an isolated pair of neutral As and Tl atoms (lowest electronic state found, relative to the separate atoms) was studied in scalar-relativistic CCSD(T) (remark: not checked against measurements; lacks spin-orbit coupling, which matters here), where its pair potential V(r) at r = 1.8 Å equals 5.134 eV, its pair potential V(r) at r = 2 Å equals 1.326 eV, its pair potential V(r) at r = 2.2 Å equals -0.335 eV and its pair potential V(r) at r = 2.4 Å equals -1.081 eV. the (CH$_{3}$)$_{3}$CNH$_{2}$ adsorbate on the N/Ti-terminated TiN(100) facet was studied in detailed balance with unit sticking on r2SCAN+rVV10//rev-vdW-DF2 (remark: the same calculation in rev-vdW-DF2 missed its lab check on binding energies), where its log₁₀ of the desorption rate coefficient in s⁻¹ at 200 °C equals 5.1, its log₁₀ of the desorption rate coefficient in s⁻¹ at 300 °C equals 7.2 and its log₁₀ of the desorption rate coefficient in s⁻¹ at 400 °C equals 8.6. Within r2SCAN+rVV10, a surface O atom (bonded to H and Si, and to Hf of the adsorbate; level with the adsorbate-free surface's top heavy atom) beside the adsorbed product of the step O-H* + Hf(NEt2)4 → O-Hf(NEt2)3* + HNEt2 on α-cristobalite SiO2(101) with 4.9 single silanols per nm² (coverage 0.61 per nm²) (remark: the product may have lower forms) is found to have a length of the O–H bond of 0.97 Å, a length of the O–Si bond of 1.65 Å and a d(O–Hf_ads) of 2.52 Å. the gas-phase reaction Hf(OEt)4 → Hf(OEt)3 + OEt was studied in PBE0-D3(BJ), where its R(Hf-O_LG) in the reactant, LG = leaving group equals 1.918 Å, its total WMBO to the leaving ligand equals 0.96, its relaxed stretching force constant of the bond being broken equals 390 N/m, its Bader charge of the leaving ligand in the reactant equals -0.67 e and its electronic dissociation energy to unrelaxed fragments equals 505 kJ/mol. A Ga atom (bonded to 5 O at 1.86 to 2.05 Å) in amorphous phase of In-Ga-Zn-O with 1:3:2 cation stoichiometry (defect-free, melt-quenched sample 2) was studied in r2SCAN (remark: such values missed their lab check; a learned potential made the glass), where its nuclear quadrupole coupling constant C_Q of ⁷¹Ga equals 26.8 MHz and its η (EFG) equals 0.50. Within HSE06, polar orthorhombic (Pca21) ZrO2 with Gd on 6.25% of the cation sites, Si on 3.12% of the cation sites and compensating vacancies on 1.56% of the O sites (stress-free, one quasi-random Zr29Gd2SiO63 cell, single domain, axis 1 the long one and 3 along the polarization as counted from fluorite) (remark: not checked against measurements; functionals disagree widely) is found to have a piezoelectric tensor component d$_{33}$ of -0.1 pm/V and an effective piezoelectric coefficient d33,f of a clamped film along c of -1.07 pm/V. Within rev-vdW-DF2//r2SCAN+rVV10, the reaction [C6H5N]H* + Ti(NMe2)4 → [C6H5N]Ti(NMe2)3* + HNMe2 (Ti(NMe2)4 = tetrakis(dimethylamido)titanium) at a full inhibitor layer of aniline (bound by aniline + OH* → C6H6N* + H2O; 2.7 per nm²) on a-TiO$_{2}$ slab with 4.1 surface OH per nm² (supercell area of 1.46 nm²) (remark: not checked against measurements; one patch of a glass that a learned potential made) is found to have a TS energy relative to separated reactants of 0.09 eV, a reaction barrier from the adsorbed state of 1.12 eV, a reaction energy from the separated reactants to the adsorbed products of -1.17 eV and a reaction energy from the separated reactants to the separated products of -0.76 eV. the gas-phase dissociative ionization e⁻ + Ni(MeCp)F → NiF + MeCp⁺ + 2 e⁻ was studied in r2SCAN-D4//ωB97X-D3(BJ) (remark: not checked against measurements; an electronic state is unsure; a ground state's spin is unsure), where its 0 K thermochemical threshold energy equals 11.68 eV. coherently strained Rh on Pt(111) was studied in rev-vdW-DF2 (remark: the same calculation in r2SCAN+rVV10 missed its lab check on wetting), where its layer 1 addition energy per atom, relative to the equilibrium bulk metal (negative: wets) equals 0.36 eV, its film growth energy per atom for monolayer 2, referenced to the relaxed bulk metal equals -0.05 eV, its film growth energy per atom for monolayer 3, referenced to the relaxed bulk metal equals 0.03 eV, its excess surface energy of the monolayer-covered substrate over the bare substrate, bulk-metal reference equals 0.86 J m⁻², its −E$_{ads}$ per atom for the first monolayer, relative to free atoms (positive = bound) equals 5.75 eV and its energy of the substrate-capped first monolayer relative to the uncapped overlayer, per film atom equals -0.39 eV. The reaction Si2H5* → SiH* + SiH4(g) (elimination from an adsorbed fragment; the group's SiH3 leaves with one of its own H atoms) at the two atoms of one dimer (Ge-Si2H5 and Ge-H) on hydrogen-passivated (2×1) reconstruction of the germanium (001) surface, outside the reaction site (surface supercell of 2.56 nm²) was studied in HSE06-D3(BJ)//r2SCAN+rVV10 (remark: not checked against measurements), where its energy barrier measured from the start of the path equals 1.83 eV, its reverse barrier from the adsorbed products equals 0.09 eV and its ΔE‡_overall, largest rise from any state to a subsequent one, desorption step included equals 2.09 eV. the gas-phase silylation MoO2F2 + SiHCl3 → MoO2(SiCl3)F + HF was studied in CCSD(T)//ωB97X-D3(BJ) (remark: not checked against measurements; a species has a lower, rearranged form), where its reaction enthalpy ΔH$_{r}$ (298 K) equals 109.0 kJ/mol. The reaction O-H* + Hf(MeCp)2Me(OMe) → O-Hf(MeCp)2Me* + MeOH (Hf(MeCp)2Me(OMe) = methoxo(methyl)bis(methylcyclopentadienyl)hafnium) on a-HfO$_{2}$ slab with 6.7 surface OH per nm² (supercell area of 1.19 nm²) was studied in r2SCAN+rVV10 (remark: not checked against measurements; one patch of a glass that a learned potential made), where its reaction energy from the separated reactants to the adsorbed products equals -0.79 eV, its reaction energy from the separated reactants to the separated products equals -0.11 eV, its E(separated products) − E(separated reactants), with the surface annealed equals -0.74 eV and its product desorption energy equals 0.68 eV.